* β-Ga₂O₃(010) fluorinated with 2.9 terminal F and 8.7 bridging F per nm², surface Ga atom (bonded to 2 O and 2 F, and to Cl of the adsorbate; 1.2 Å below the adsorbate-free surface's top heavy atom; one of 2 alike) beside reacted SiMe3Cl (split into C3H9Si (on F) and Cl (on Ga)), adsorbed at an areal density of 0.73/nm²: r²SCAN on r²SCAN+rVV10 geometries (remark: the surface is metastable, as it has a lower form; other products may be lower) Bader effective charge of gallium in the ground state 1.97 e, Ga Bader charge (core-hole state, incl. hole charge) 2.33 e
* InP (F-43m), ordered alloy with boron at a site fraction x = 1/8 on the indium sublattice, In₇BP₈ (F-43m), uncharged cell, stretched in the [111] direction with all other strains free to relax: DFT (r2SCAN) (remark: the structure may change to another form before the highest stress) transverse strain ε_[1-10] under an applied tensile strain of 20.3% -2.2 %, transverse strain ε_[1-10] under an applied tensile strain of 21.4% -2.2 %, transverse strain ε_[1-10] under an applied tensile strain of 22.8% -2.2 %, transverse strain ε_[1-10] under an applied tensile strain of 25.3% -2.1 %
* the aqueous cleavage of the Ga-O bond of Ga(OH)2(H2O)-OGa(OH)2(H2O) (a cluster model of Ga2O3) by NH2OH (by its O), 3 further explicit waters, etchant at 1 mol/L, a path on which the metal first binds the new group: B3LYP-D4/C-PCM (remark: this method missed its lab check; the metal has fewer neighbors than in many solids, so may react far more easily than its film; the metal may hold too few waters; ωB97M-V's barriers on metals are below measured ones; forms with a further bridge, which can be much lower, were left out) free energy difference at 25 °C between the two points that fix the ωB97M-V barrier (upper minus lower) 29.4 kJ mol⁻¹
* amorphous phase of LaAlO₃, reaction La-O + H2 → La-H + H-O of one molecule with one La-O bond, a single bond of length 2.4 Å selected for low TS energy, target La bound to 7 O, departing O bound to 1 Al plus 2 La at 102° and 125° from the bond: transition-state theory on r²SCAN+rVV10 (remark: not checked against measurements; a learned potential made the glass; rough, as the saddle's unstable mode wasn't resolved; no tunnelling or back reaction) log₁₀ A (pre-exponential factor A in s⁻¹, with zero-point correction, 25 °C) 13.0, log₁₀ A (pre-exponential factor A in s⁻¹, with zero-point correction, 400 °C) 12.8, log₁₀ A (pre-exponential factor A in s⁻¹, with zero-point correction, 900 °C) 12.6
* wurtzite-structured Al₀.₈₆B₀.₁₄N(0001) thin film with nitrogen-terminated WN(0001) top and bottom electrodes shorted together, 8 cation planes thick, ordered alloy with zigzag chains of the rarer cation, NiAs-type WN strained to fit the film, abrupt single-domain model, planes numbered from the interface P points away from: r²SCAN+rVV10 (remark: not checked against measurements; the electrode is strained by up to 5.5%; an electrode reconstructed) average cation Bader charge in cation layer 1 2.38 e, average cation Bader charge in cation layer 2 2.37 e, average cation Bader charge in cation layer 3 2.36 e, average cation Bader charge in cation layer 4 2.36 e, average cation Bader charge in cation layer 5 2.36 e, average cation Bader charge in cation layer 6 2.36 e
* the reaction CO2* → CO* + O* on Ni/Si-terminated NiSi(111) precovered with 8.6 CO per nm², 1.16 nm² cell: r²SCAN+rVV10//rev-vdW-DF2 (remark: the same calculation in rev-vdW-DF2 missed its lab check on clean surfaces' barriers; any barrier to entering the layer is left out) E_TS − E(gas-phase reactant) -0.01 eV
* H₁₂Si₁₀₈ model of a-Si:H with 10% H, reaction Si-H + HCl → Si-Cl + H2 of one molecule with one Si-H bond, one typical site, bond length 1.5 Å, first shell of attacked Si: H 1.50 Å, Si 2.38 Å, Si 2.39 Å, Si 2.41 Å, first shell of leaving H: 1 Si: PBE0-D3(BJ) on r²SCAN+rVV10 geometries (remark: barely checked against measurements; a learned potential made the glass; probably about 0.2 eV too low, to judge by coupled cluster on molecules) activation energy relative to the molecule's lowest-energy state next to the bond 0.49 eV
* a Si vacancy near the interface of SiO2 on 4H-SiC(1-100), 1.9 Å into the 4H-SiC from interface 1, at a site bonded to 4 C: hybrid DFT (HSE06) (remark: one site in one model; the defect moves or rebonds away from this site; its rebonding leaves an atom further out short of a bond; a broken-symmetry spin state; this method missed its lab check) disproportionation energy U_eff for 2 D^q → D^(q+1) + D^(q−1), q = +1 0.74 eV, disproportionation energy U_eff for 2 D^q → D^(q+1) + D^(q−1), q = 0 0.82 eV
* clean C54 TiSi₂(001) surface, C atom (bonded to 3 H and C; one of 3 alike) of intact adsorbed SiH3(NiPr2), adsorbed at an areal density of 0.64/nm²: r²SCAN ΔSCF on r²SCAN+rVV10 geometries (remark: not checked against measurements; the thin slab distorts; the surface is metastable, as it has a lower form; a bond of the surface opens; the hole is probably overscreened in this small cell; a charge-transfer final state, so the main line may lie higher) E_B(C 1s) + Φ(adsorbate-free surface) − E_B(C 1s, C bonded to 3 H and C in SiH₃(NiPr₂) gas) -1.50 eV, screening contribution to the C 1s binding energy shift with respect to C bound to 3 H and C in gaseous SiH₃(NiPr₂) (adsorbate-free surface work function added) -1.48 eV
* the aqueous cleavage of the Mo-O bond of MoO2(OH)-OMoO2OH (a cluster model of MoO3) by HF, 3 further explicit waters, etchant at 1 mol/L, a path on which the metal first binds the new group: ωB97M-V/C-PCM//B3LYP-D4 (remark: this method missed its lab check; the metal has fewer neighbors than in many solids, so may react far more easily than its film; the metal may hold too few waters; ωB97M-V's barriers on metals are below measured ones; forms with a further bridge, which can be much lower, were left out) ΔG‡ at 25 °C (maximum rise in G from the reactants or any prior minimum) 44.0 kJ mol⁻¹, log10 of the reaction rate per bond in 1/s from the Eyring equation at 25 °C with 1 M etchant 5.1
* rutile GeO₂, Ir-on-Ge substitution (Ir_Ge), total magnetization (μB): 1 for q = 0, 0 for q = -1: HISS (remark: such barriers missed their lab check, and real ones can be far lower) classical e⁻ capture barrier (CCD curve crossing, q_initial = 0) 0.26 eV, Marcus-theory energy barrier to electron capture, initial charge 0 0.26 eV, classical thermal barrier for hole capture from the 1D configuration-coordinate model, starting charge state -1 1.98 eV, ΔE_b for h⁺ capture (Marcus), initial charge state -1 1.89 eV
* Si–N bond-breaking reaction between H₃PO₄ and SiF₃-NHSi(OH)₃ (silicon nitride in the cluster approximation) under aqueous conditions, 3 additional explicit water molecules, 1 M etchant, associative pathway, not the lowest path found: ωB97M-V/C-PCM//B3LYP-D4 (remark: this method missed its lab check; rough, as a constrained structure stands in for a saddle; the vibrations don't confirm a saddle; ωB97M-V's Si-N barriers are far below those from measured etch rates) ΔG‡ at 25 °C (maximum rise in G from the reactants or any prior minimum) 41.4 kJ mol⁻¹
* a-InGaO (In:Ga = 2:1), O atom (bonded to 3 In at 1.99 to 2.16 Å), pristine, quenched model 5: LAK on r²SCAN geometries (remark: such values missed their lab check; a learned potential made the glass) ¹⁷O C_Q 4.36 MHz
* a-InZnO (In:Zn = 5:1), O atom (bonded to 3 In; 3.27 Å from the defect) at an O vacancy holding two H (charge +2; as one H on metal and a hydroxyl; the missing O was bonded to 3 In; nearest metals In at 1.9 Å, In at 2.2 Å, In at 2.7 Å, In at 3.1 Å and In at 3.3 Å): DFT (r2SCAN) (remark: not checked against measurements; a learned potential made the glass; without the cell's charged background, about 0.2 eV higher per unit of positive charge; with the core hole its sign may differ) initial-state ΔBE(O 1s) vs. the O mean in the defect-free film -0.09 eV, O 1s binding energy shift without final-state effects, relative to the same atom in the absence of the defect 0.04 eV
* Ruddlesden-Popper Sr4Hf3O10, (001) film at -2% biaxial strain, space group P21/c: r²SCAN+rVV10 (remark: not checked against measurements; the Ruddlesden-Popper cell can't hold tilts that may lower it) fraction of O character at the top of the valence band 0.93, fraction of Hf character at the top of the valence band 0.06, fractional contribution of hafnium to the conduction band edge 0.71, fractional contribution of strontium to the conduction band edge 0.22, fractional contribution of oxygen to the conduction band edge 0.07
* Cl-substituted α-Ga₂O₃ (R-3c) ([Cl] = 1.3×10²¹ cm⁻³, 2.08% of O sites), periodic dopants in the neutral charge state, lattice vectors of the r2SCAN-relaxed undoped host, spin-orbit effects omitted: TASK on r²SCAN geometries (remark: the same calculation in HSE06 missed its lab check) calculated ΔE_g (undoped host, same electron density, jellium background) -0.036 eV, electron optical effective mass (undoped host, same electron concentration, jellium background) 0.445 mₑ, bare plasma energy of the jellium-doped host at the same electron density 2.00 eV
* polar o-phase (Pca21) Hf₀.₅Zr₀.₅O₂ (111) layer between two grounded Pt (111) contacts, 6 cation planes thick, ordered alloy, fcc Pt strained to fit the film, abrupt single-domain model, polarization counted from cubic fluorite, with W in place of all the outermost cations and 1 O added for each outermost cation at its top interface, polarized away from the top interface: RPBE on r²SCAN+rVV10 geometries (remark: not checked against measurements; an electrode reconstructed; sensitive to spin; the film became distorted at an interface) E_⊥ in the film (normal to the film plane, negative if opposing P) 0.7 MV/cm
* AlGaSb₂ (P-4m2), Zr-on-Ga substitution (Zr_Ga), ordered alloy: r²SCAN+rVV10 zirconium Bader net charge at a total defect charge of +1 1.57 e, zirconium Bader net charge at a total defect charge of 0 1.42 e
* SiF₃-PH₂ (solvent: water), before reaction begins at the bond denoted by the dash: ωB97M-V/SMD//B3LYP-D4 WBI of the Si–P bond to the leaving group 1, q_IAO(central Si) 1.80 e, IAO atomic charge on the departing P atom -0.12 e, E_HOMO -10.393 eV, lowest unoccupied MO energy (orbital may be spatially diffuse) 0.797 eV
* free-standing Hf₀.₅Zr₀.₅O₂ slab (parent phase: polar orthorhombic Pca21, orientation: (010), cation layers: 6), polar axis c, Hf and Zr in alternate planes, 2×1 cell, bare, doped with 1 Si for Hf per 53 Å² cell, dopants in the middle layers: LDA on r²SCAN+rVV10 geometries (remark: not checked against measurements) reaction energy for Si doping from alpha-cristobalite, expelling monoclinic-phase HfO₂ 0.653 eV per Si, absolute change in vacuum-level offset upon doping 0.17 eV
* exchange reaction MoH₂(O)Cl₂(g) + SiH₄(g) → MoH₃(O)Cl(g) + SiH₃Cl(g): ωB97X-D3(BJ) S(products) − S(reactants) at 298 K and 1 bar 15.5 J/(mol K), ΔZPE of reaction 2.0 kJ mol⁻¹
* CH₃CH₂CH₂* → CH₃CHCH₂* + H* on Al/Ru-terminated RuAl(110): r²SCAN+rVV10//rev-vdW-DF2 (remark: not checked against measurements; the slab's lower magnetic state isn't used) energy of reaction with all species adsorbed separately -0.51 eV
* a-InGaO (In:Ga = 1:1), In atom (bonded to 5 O; to 6 O without the defect; 2.60 Å from the defect) at an O vacancy (charge +2; the missing O was bonded to 3 In and 1 Ga; nearest metals In at 2.1 Å, Ga at 2.2 Å, In at 2.3 Å, In at 2.6 Å and Ga at 3.4 Å): HSE06 on r²SCAN geometries (remark: such values missed their lab check, which had only other elements; a learned potential made the glass) C_Q (e²qQ/h) of ¹¹⁵In 188 MHz
* the aqueous cleavage of the Si-Ge bond of SiH2(OH)-GeH3 (a cluster model of SiGe) by water (helped by NH3), 3 further explicit waters, etchant at 1 mol/L, associative path: r²SCAN-D4/SMD//B3LYP-D4 (remark: this method missed its lab check) ΔG(separated reactants → reactant complex) at 25 °C 6.1 kJ mol⁻¹, ΔG‡(TS1) vs. separated reactants (Si–O formation + H transfer, 25 °C) 41.0 kJ mol⁻¹, G_rel of the 1st intermediate (adduct, T = 25 °C, referenced to separated reactants) 35.8 kJ mol⁻¹, ΔG‡(TS2) with respect to the separated reactants for Si–Ge bond scission at 25 °C 38.6 kJ mol⁻¹, Gibbs energy of the 2nd intermediate with respect to the infinitely separated reactants at 25 °C (bond ruptured, new group attached to the centre) -1.4 kJ mol⁻¹, relative Gibbs energy of the third transition state (hydrogen transfer, 25 °C, separated reactants = 0) 2.8 kJ mol⁻¹
* H_i in a-In-Ga-Zn-O (In:Ga:Zn = 2:1:2), 161-atom cell, configuration 6, Fermi energy at the conduction band edge, ½H₂ reference: hybrid DFT (HSE06) (remark: a learned potential made the glass; the activation energy is too high, to judge by measurements) E_form,min + E_mig (long-range), charge +1 0.15 eV
* vacant Ga site near the interface of pseudomorphic Al₀.₂₅Ga₀.₇₅N on GaN(0001), d = 3.5 Å into Al₀.₂₅Ga₀.₇₅N from interface 2, (000-1) N-face of GaN abutting Al₀.₂₅Ga₀.₇₅N, NN: 4 N: TASK (remark: one site in one model; the same calculation in HSE06 missed its lab check) disproportionation energy U_eff for 2 D^q → D^(q+1) + D^(q−1), q = -1 0.38 eV, disproportionation energy U_eff for 2 D^q → D^(q+1) + D^(q−1), q = -2 0.41 eV
* 6-atom Re nucleus on an Ir(111) substrate, adsorbed without reacting with the surface: DFT (PBEsol) (remark: the same calculation in r2SCAN+rVV10 missed its lab check) heaped or upright minus flat-lying energy difference 0.87 eV
* Ti₃₆Al₂₄C₄₀ in the amorphous state, from a melt-quench simulation: DFT (PBEsol) (remark: some light atoms bonded to each other; not fully relaxed; a learned potential made the glass) DOS(E_F) 0.41 states/(eV atom)
* TaN(001)/a-Al₂O₃/TaN(001) stack with 4.8 extra O atoms per nm², interstitial O (2.0 Å into the amorphous Al2O3 from the electrode's outer plane; nearest its centre are O at 0.0 Å, Ta at 1.8 Å and Al at 1.9 Å) in a stack: PBEsol on r²SCAN geometries (remark: atoms' shifts narrowly missed their lab check; one small model of the interface; the stack has a lower, rebuilt form; includes a wider rearrangement of the stack; atoms move off their sites) defect-induced initial-state N 1s core-level shift for one atom 3.1 Å from the defect center 0.13 eV, defect-induced initial-state Al 2p core-level shift for one atom 3.5 Å from the defect center -0.46 eV, defect-induced initial-state Ta 4f core-level shift for one atom 3.5 Å from the defect center 0.07 eV
* amorphous oxide with a metal composition of In:Ga:Zn = 2:1:3, O atom (bonded to 2 In and 2 Zn; 2.86 Å from the defect) at an O vacancy (charge +2; the missing O was bonded to 2 In and 1 Zn; nearest metals Zn at 2.4 Å, Zn at 2.6 Å, In at 2.7 Å, In at 3.0 Å and In at 3.1 Å): HSE06 on r²SCAN geometries (remark: such values missed their lab check; a learned potential made the glass) ¹⁷O C_Q 3.60 MHz
* α-Al2O3 (R-3c), Ir on Al's site, charge +3, spin 3/2, about C3 symmetry, nucleus: Ir with 6 O at 1.87 to 1.94 Å, part of the defect and with the most spin: PBEsol on HSE06 geometries (remark: transition-metal guests' couplings missed their lab check; the orbital term is left out, and may be large; the isotropic part lacks core polarization) anisotropic ¹⁹³Ir hyperfine constant b (A∥ = a + 2b) 0.27 MHz
* MoBr₄ adsorbate on the silicon-terminated (110) face of Mo₃Si already covered by 8.9 additional silicon atoms per square nanometer, supercell area of 1.35 nm²: rev-vdW-DF2 (remark: this method missed its lab check on clean surfaces; an adsorbed state may be short-lived; it may split as it lands) change in adsorption energy relative to the clean surface (positive = weaker binding) 0.98 eV